Simulation summary

At the r2SCAN level, Ru2Ga3 (No. 139) (+1.5% uniaxial strain along [100], other dimensions held) shows a wavenumber of the lowest-lying optical phonon at the Brillouin zone centre (negative if imaginary) of 104.8 1/cm.

At the SevenNet-l3i5+D3(BJ) (machine-learned potential) level, ordered In0.8Al0.2As0.6Sb0.4 (No. 8) shows a wavenumber of the lowest-lying optical phonon at the Brillouin zone centre (negative if imaginary) of 31.64 1/cm.